A sheet of Sn2PtS6 [R-3] (1 layer) was studied in HSE06+D3, where its E_vac − E_CBM equals 4.31 eV. Within r2SCAN+rVV10, the (10-10) Cd5ZnTe6 surface [P31m, trigonal] (20.4 Å thick) is found to have an E_vac − E_CBM of 3.91 eV. A slab cut parallel to the (100) plane of Rb2PBr5 (≈12-Å-thick layer with the outermost Br substituted by Cl, indices in the ordered crystal's lattice basis) was studied in HSE12s, where its E_vac − E_CBM equals 3.01 eV. A freestanding sheet of Li2UBr6 [P-31c, trigonal] (2-layer-thick film) was studied in HISS (remark: not the ground state), where its E_vac − E_CBM equals 4.26 eV. Within WC, the (11-20) silver monochloride surface [R3m, rhombohedral] (6.3 Å thick) is found to have an E_vac − E_CBM of 4.43 eV. Experimentally, AgCl (Fm-3m) has an electron affinity of 3 eV. The (100) surface of GaAl4As2Sb3 [I-4m2] (4.2 Å film) was studied in hybrid DFT (HSE06), where its E_vac − E_CBM equals 3.66 eV. the (100) LiAg3Cl4 surface [I-42m, tetragonal] (14.5 Å thick) was studied in HISS+SOC, where its E_vac − E_CBM equals 4.76 eV. A freestanding sheet of WMo2S5Te [Cm, monoclinic] (3-layer-thick film) was studied in vdW-DF-cx (remark: doubtful), where its E_vac − E_CBM equals 3.72 eV. Within DFT (PBEsol), the (001) Y2PbTe4 surface [C2/m, monoclinic] (20.4 Å thick) is found to have an E_vac − E_CBM of 4.95 eV. the (100) BeZnSn2As4 surface [I-4, tetragonal] (8.6 Å thick) was studied in HISS+SOC, where its E_vac − E_CBM equals 3.87 eV. Within hybrid DFT (HSE06), the (010) Bi3AsS3 surface [P21/m, monoclinic] (8.2 Å thick) is found to have an E_vac − E_CBM of 4.25 eV. The (001) surface plane of celestine (strontium sulphate) [Pnma, orthorhombic] (10.3 Å thick) was studied in DFT (r2SCAN), where its E_vac − E_CBM equals 1.22 eV. Within hybrid DFT (HSE06), a slab cut parallel to the (100) plane of HfWTi2O8 (thickness ≈ 10 Å, indexed as {100} in the underlying tetragonal cell) (remark: doubtful) is found to have an E_vac − E_CBM of 5.08 eV. Within N12-SX, a freestanding sheet of SnHfSe3 [P21/m, monoclinic] (1-layer) is found to have an E_vac − E_CBM of 4.45 eV. Within DFT (PBEsol), the (100) FrRb4H5 surface [Immm, orthorhombic] (4.2 Å thick) is found to have an E_vac − E_CBM of 0.93 eV. Within DFT (PBEsol), the (010) BaAu2SnS4 surface [I222, orthorhombic] (3.8 Å thick) is found to have an E_vac − E_CBM of 3.87 eV. Within r2SCAN+rVV10, the (11-20) RbNiInCl6 surface [P312, trigonal] (12.7 Å thick) is found to have an E_vac − E_CBM of 5.00 eV. Within DFT (r2SCAN), the (001) CaPb4S5 surface [Immm, orthorhombic] (10.4 Å thick) is found to have an E_vac − E_CBM of 3.59 eV. Within AM05, the (100) beta-RbCrCl3 surface (6.0 Å thick) (remark: not the ground state) is found to have an E_vac − E_CBM of 2.96 eV. A freestanding sheet of H4NI [P4/nmm, tetragonal] (2-layer-thick film) was studied in HISS, where its E_vac − E_CBM equals 2.28 eV. Within r2SCAN+rVV10, the (110) surface of Ag2Sn3Se8 [C2/m] (13.0 Å film) is found to have an E_vac − E_CBM of 4.56 eV. A sheet of 3R-WS2 [R3m] (3 layers) was studied in HSEsol (remark: doubtful), where its E_vac − E_CBM equals 3.94 eV. Within hybrid DFT (HSE06), the (010) surface plane of suredaite (PbSnS3) (7.8 Å thick) is found to have an E_vac − E_CBM of 3.55 eV. the (110) FeBi2F8 surface [C2/m, monoclinic] (11.5 Å thick) was studied in DFT (r2SCAN), where its E_vac − E_CBM equals 2.79 eV.